Simulation summary

Calculations on the band of the antisymmetric Mo-Cl stretch of Cl bonded to Mo (mixed with the skeletal bend at Mo bonded to four Cl and two O; skeletal bend at Si bonded to four O; 2 modes per cell) at the reacting site before the step O-H* + O-MoCl4* → (O)2MoCl3* + HCl (earlier: MoCl5 binds at O-H and loses Cl as HCl) on amorphous SiO2 with 4.1 OH per nm² (1.5 nm² cell) with PBEsol (remark: one small patch, and a learned potential made the glass) yield a mean internuclear distance r of the bonds taking part in the stretch of 2.340 Å. Calculations on interstitial As in 2H-molybdenum disulfide (under the most favourable growth conditions for the dopant, Δμ_As = 0 eV relative to the elemental phase) with r²SCAN+rVV10 with HSE06 band edges (remark: a lower state may be missing; not checked against measurements) yield a formation energy for E_F in the middle of the band gap of 4.43 eV. With rev-vdW-DF2, we obtain for the OH adsorption complex on O-terminated TiN(111), with the O overlayer continuing the N sublattice at 1 ML and one third of its atoms bonded to H (1.08 intact molecules per nm²) (remark: an idealized termination; at best metastable, as a reacted form is lower in r2SCAN+rVV10; a bond of the surface opens) a shortest O-Ti bond length between adsorbate and surface of 1.82 Å. With optB88-vdW//rev-vdW-DF2, we obtain for the reaction Ru(CH2CHCH2)2(cod)(g) + 3 H2(g) → Ru(s) + 7 C2H4(g) (cod: 1,5-cyclooctadiene) (remark: this method missed its lab check, putting depositions too far uphill) a reaction energy from total electronic energies of 1.71 eV, a free energy of reaction, ΔG_r, at 200 °C and a partial pressure of 1 bar for each gas of -1.50 eV, a free energy of reaction, ΔG_r, at 300 °C and a partial pressure of 1 bar for each gas of -2.18 eV and a free energy of reaction, ΔG_r, at 400 °C and a partial pressure of 1 bar for each gas of -2.84 eV. Calculations on a Zn atom (neighbours O at 1.93, 1.93, 2.04 and 2.05 Å; H at 1.74 Å; nearest metal In at 2.90 Å; 1.74 Å from the defect) at interstitial H (charge 0; as H on metal; nearest metals Zn at 1.7 Å, In at 2.4 Å, Ga at 2.5 Å, Ga at 2.6 Å and In at 3.0 Å) in melt-quenched amorphous InGaZnO4 (quench rate 3 K/ps) with LAK on r²SCAN geometries (remark: a learned potential made the glass; the isotropic part lacks core polarization; this form is never the stable one in HSE06) yield a Fermi contact term a_iso for ⁶⁷Zn of -67.9 MHz, a principal ⁶⁷Zn hyperfine coupling constant of smallest magnitude of -47.7 MHz, a principal value of A(⁶⁷Zn) with the second-largest magnitude of -71.5 MHz and a ⁶⁷Zn hyperfine coupling A_zz (largest-magnitude principal value) of -84.3 MHz. Calculations on SiH3I on Ni-terminated δ-Ni2Si(100), axes b < a < c with detailed balance with unit sticking on r²SCAN+rVV10//rev-vdW-DF2 (remark: the same calculation in rev-vdW-DF2 missed its lab check on binding energies) yield a desorption rate constant at 200 °C, log10(k/s⁻¹) of -10.8, a desorption rate constant at 300 °C, log10(k/s⁻¹) of -6.0 and a desorption rate constant at 400 °C, log10(k/s⁻¹) of -2.7. With ωB97M-V//ωB97X-D3(BJ), we obtain for the gas-phase dissociative electron attachment e⁻ + HfH(vinyl)3 → Hf(vinyl)3⁻ + H (remark: not checked against measurements) a 0 K thermochemical threshold energy of 3.11 eV. Calculations on the 180° domain wall on (010) in polar orthorhombic (Pca21) HfO2 (tetragonal pattern kept, polar layers shifted by half a cell, -1% biaxial strain perpendicular to the polar axis) with r²SCAN+rVV10 (remark: not checked against measurements) yield a wall energy of 431.4 mJ/m², a barrier for rigid one-step wall motion, O staying in its cation tetrahedron of 129.9 mJ/m², an intrinsic coercive field for rigid wall motion at 0 K, with O atoms staying within their cation tetrahedra of 5.8 MV/cm, a polarisation jump ΔP across the wall, oxygen not leaving its cation tetrahedron of 114.3 μC/cm2 and an excess length normal to the domain wall of 9 pm. Calculations on CO adsorbed on Al/Ni-terminated NiAl(110) precovered with 4.3 CO per nm² (A = 0.94 nm²) with r²SCAN+rVV10//rev-vdW-DF2 (remark: the same calculation in rev-vdW-DF2 missed its lab check on clean surfaces) yield an E_ad (negative = bound) of -1.42 eV and an E_ads − E_ads(clean surface), positive if weaker of 0.05 eV. Calculations on an In atom (neighbours O at 2.09, 2.13, 2.14, 2.20 and 2.27 Å; nearest metal Zn at 3.22 Å; 3.78 Å from the defect) at an O vacancy (charge +1; the missing O was bonded to 3 In and 1 Ga; nearest metals In at 2.4 Å, In at 2.4 Å, In at 2.6 Å, Ga at 2.9 Å and Zn at 3.1 Å) in amorphous In-Ga-Zn oxide (In:Ga:Zn = 1:2:1) with r2SCAN (remark: a learned potential made the glass; it may ionize in a larger cell; this form is never the stable one in HSE06) yield an atomic s spin population ρ_s in the PAW sphere of 0.004 electrons, a p-orbital spin population in the atom's PAW sphere of 0.000 electrons and a d-orbital spin population in the atom's PAW sphere of 0.000 electrons. With transition-state theory on rev-vdW-DF2//r²SCAN+rVV10, we obtain for bis(ethylcyclopentadienyl)ruthenium adsorbed on a full inhibitor layer of (dimethylamino)trimethylsilane (bound by SiMe3(NMe2) → SiC5H14N* + ½ H2; 2.0 per nm²) on bare Co(0001) surface (supercell area of 1.47 nm²) (remark: not checked against measurements; with estimated vibrations) an Arrhenius activation energy of molecular desorption at 250 °C of 0.68 eV, a decadic logarithm of the molecular desorption rate constant in s⁻¹ at 150 °C of 10.2, a decadic logarithm of the molecular desorption rate constant in s⁻¹ at 250 °C of 11.7 and a decadic logarithm of the molecular desorption rate constant in s⁻¹ at 350 °C of 12.8. Calculations on the dissociation step *CH3C(O)2CHC(CH3)O → *CH3C(CH)O + *CH3C(O)O on the (211) facet of Ir with harmonic transition-state theory on RPBE//rev-vdW-DF2 yield a log₁₀ of the forward rate constant k_f (s⁻¹) at 200 °C of 10.1, a log₁₀ of the forward rate constant k_f (s⁻¹) at 300 °C of 10.7, a log₁₀ of the forward rate constant k_f (s⁻¹) at 400 °C of 11.1 and a log10 of the reverse rate constant in s⁻¹ at 300 °C, per site at unit coverages of -10.8. With ωB97M-V//ωB97X-D3(BJ), we obtain for the gas-phase dissociation CuCl(vtms) → CuCl + SiMe3(vinyl) (vtms: vinyltrimethylsilane) (remark: not checked against measurements) a ΔE_diss(0 K) of 1.74 eV. Calculations on atomic O on the Si-terminated CoSi2(111) surface (the most weakly bound atom of an adsorbed layer of 4.0 O atoms/nm² (2 per cell), with the others left on the surface, most stable site) with rev-vdW-DF2 yield a ν_min(O) (lowest of 3 modes, fixed host) of 274 1/cm, a middle of the three vibrational frequencies of O (host atoms fixed) of 451 1/cm and a largest of the three oxygen vibration frequencies in the rigid-lattice approximation of 484 1/cm. With HSE06 on r²SCAN geometries, we obtain for an O atom (bonded to 1 Ga and 2 Zn; 3.32 Å from the defect) at an O vacancy (charge +2; the missing O was bonded to 4 Zn; nearest metals Zn at 2.2 Å, Zn at 2.6 Å, Zn at 3.0 Å, Ga at 3.1 Å and Zn at 3.2 Å) in amorphous Ga-Zn oxide (Ga:Zn = 1:2) (remark: such values missed their lab check; a learned potential made the glass) a C_Q(¹⁷O) of 4.44 MHz. Calculations on an O-for-N substitution neighboring an Al-site vacancy in wurtzite aluminum nitride (charge -1, spin 1/2, about C1 symmetry, nucleus: N with 4 Al at 1.88 to 1.90 Å, 2.9 Å from the atom with the most spin) with PBEsol on HSE06 geometries yield an a_iso(¹⁴N) of 2.13 MHz, a ¹⁴N anisotropic hyperfine constant b (A∥ = a + 2b) of 1.67 MHz, a ¹⁴N NQCC of 0.01 MHz and a Voronoi spin population of the atom of 0.030 electrons. With PBE0-D3(BJ)//ωB97X-D3(BJ), we obtain for the removal of one fluorine atom from an isolated IrF(CO)3 molecule to leave Ir(CO)3 (remark: not checked against measurements) a ΔE_diss(0 K) of 4.53 eV. Calculations on CN adsorbed on the (100) facet of RuAl with Al as the terminating layer with rev-vdW-DF2 (remark: this method missed its lab check) yield an energy of formation from CH4(g), NH3(g) and H2(g) of 2.04 eV. With r2SCAN, we obtain for wurtzite Al0.75Sc0.25N with 12.5% Y on the cation sublattice (zero pressure, single Al30Sc12Y6N48 SQS realization, uniform (no nucleation or domain walls) switching through the layered hexagonal structure) (remark: not checked against measurements) a ferroelectric switching energy barrier of 125.5 meV per formula unit and a total energy change on polarization reversal with the dopant configuration frozen of 9.0 meV per formula unit. Calculations on an In atom (bonded to 6 O; 3.88 Å from the defect) at an O vacancy holding two H (charge +2; as one H on metal and a hydroxyl; the missing O was bonded to 1 In and 3 Zn; nearest metals Zn at 1.7 Å, Zn at 2.2 Å, Zn at 2.2 Å, In at 2.5 Å and Zn at 3.0 Å) in amorphous In-Ga-Zn-O (In:Ga:Zn = 2:1:3) with HSE06 on r²SCAN geometries (remark: such values missed their lab check, which had only other elements; a learned potential made the glass) yield a ¹¹⁵In quadrupolar coupling constant C_Q of 310 MHz. Calculations on trigonal platinum dibismuthide (space group P31m, trigonal) (r²SCAN geometry) with r²SCAN + spin-orbit coupling + Boltzmann transport with a constant mean free path (remark: the same calculation in r2SCAN missed its lab check; without dispersion, so weakly bound layers or chains may lie too far apart) yield a 295 K Hall concentration (unsigned, from the mean Hall coefficient) of 0.639 ×10²² cm⁻³ and a μ_H(295 K) per nm of mean free path of 2.32 cm2/V·s. Calculations on H2O adsorbed on a full inhibitor layer of HCOOH (bound by HCOOH → CHO2* + ½ H2; 6.7 per nm²) on bare Cu(111) (1.48 nm² cell, gas at 10 Pa) with transition-state theory on r²SCAN+rVV10 (remark: this method missed its lab check on layers' densities and losses; includes a rearrangement of the surface) yield a log10 θ_eq of the intact molecule at 250 °C, neglecting reactions of -6.6. With ωB97X-D3(BJ), we obtain for gaseous SnMe(OMe)2⁻ (singlet, anion of: dimethoxo(methyl)tin) a zero-point energy correction of 3.170 eV. With ωB97M-V//r²SCAN+rVV10, we obtain for HF adsorbed on hydroxylated monoclinic ZrO2(-111), with 2.3 terminal OH, 2.3 bridging OH and 2.3 H2O per nm² (coverage 0.75 per nm², reacted: split into F (on Zr) and H (on O), 1 F-H bond opened) (remark: not checked against measurements; other products may be lower) an adsorption energy with surface reaction, referenced to the gas-phase molecule (exothermic negative) of -1.74 eV. Calculations on Co at the coincidence interface of Ru(0001) with N-terminated TiN(111) (one solute atom per 1.01 nm², matched at 16:13 surface cells, rotated by 13.9°, TiN strained by 0.3% and 0.3%) with PBEsol (remark: the same calculation in r2SCAN missed its lab check; an idealized interface, with no sites tried inside the TiN) yield a Rice-Wang change in work of separation per solute atom, solute on the Ru fracture surface (negative if embrittling) of 0.07 eV. Calculations on Ge-H scission by HF (aq., GeH(SiH3)F-H cluster for SiGe) (3 additional explicit water molecules, 1 M etchant, direct pathway without an adduct, not the lowest path found) with PBE0-D3(BJ)/SMD//B3LYP-D4 (remark: this method missed its lab check; ωB97M-V's barriers for Ge and SiGe are far above those from measured etch rates) yield an overall free-energy barrier ΔG‡ (25 °C, largest climb from the reactants or any earlier minimum) of 121.3 kJ/mol. Calculations on the reaction Al-O + H2 → Al-H + H-O of one molecule with one Al-O bond in a-Al2O3 (at one 1.83 Å bond picked for a low transition state and for a low product, with the attacked Al bonded to 5 O, and the leaving O to 3 Al at angles of 118° and 148° to the bond, in the product) with r²SCAN+rVV10 (remark: a learned potential made the glass; other bonds change too) yield a net charge on the attacked Al by Bader partitioning of 2.47 e, a Bader charge on the leaving O atom of -1.52 e, a Bader charge on the attacking H atom of the molecule of -0.70 e and a Bader charge q(H) of the transferred atom of 0.61 e. Calculations on Si-Si dimer bond cleavage by aqueous HF2⁻ at SiF-Si in the H-terminated nine-atom Si(100) cage cluster model of silicon (explicit solvation by 3 further H2O, 1 mol dm⁻³ etchant, by an associative mechanism) with ωB97M-V/SMD//B3LYP-D4 (remark: this method missed its lab check) yield an overall free-energy barrier ΔG‡ (25 °C, largest climb from the reactants or any earlier minimum) of 58.1 kJ/mol, a log10 of the reaction rate per bond in 1/s from the Eyring equation at 25 °C with 1 M etchant of 2.6 and a log10 of the bimolecular Eyring rate constant per bond (L mol⁻¹ s⁻¹, 25 °C, dilute limit) of 2.6. Calculations on defective SrTiO3 (perovskite, 8 f.u. cell, 1 Ti vacancy + 2 O vacancies) (most favorable arrangement found, cell and ions relaxed, space group P1, pseudo-cubic axes with a ≤ b ≤ c, monodomain fixed-strain response at 0 K) with LDA (remark: the same calculation in r2SCAN+rVV10 missed its lab check; the cell is polar, so this may be a frozen ferroelectric's response; omits the quantum motion that keeps real SrTiO3 non-polar) yield a mean static relative permittivity of 95.8, an ε_s along a of 92.2, a static dielectric constant along b of 79.7 and a static k value in the c direction of 115. Calculations on interstitial Ta in ScAl7N8 (space group Cm) (an ordered alloy) with r²SCAN with HSE06 band edges (remark: a lower state may be missing; an unsure finite-size correction) yield a no-phonon line energy for hole trapping by the defect in charge state +2 of 2.84 eV, a relaxation energy for hole capture in charge state +2 of 0.69 eV, an average phonon energy for hole capture in charge state +2 of 76 meV, a Huang–Rhys factor (lower bound) for hole capture in the +2 charge state of 9.2, a classical barrier ΔE_b for non-radiative hole capture in the +2 charge state of 1.65 eV and an emission FWHM at 300 K for hole capture in charge state +2 of 0.57 eV. With rev-vdW-DF2, we obtain for parallel-stacked 4-layer WS2 with an AbA BcB AbA BcB sequence (notation starts at the bottom, capitals mark anions, subject to a perpendicular field D/ε0, positive when directed upward, structure kept fixed) (remark: not checked against measurements) a calculated band gap under an applied electric field of 2 V/nm of 0.892 eV. Calculations on the (323) twin in C11b-type MoSi2 with LAK + Landauer transport (remark: the same calculation in r2SCAN missed its lab check on pure metals' clean boundaries; sensitive to the cell, as the crystal has few channels) yield a Sharvin-corrected specific resistance of 25.7 fΩ m², a mean reflection coefficient for electrons of 74.1 % and a Landauer–Büttiker conductance per unit area of 0.02886 ×10¹⁵ S/m².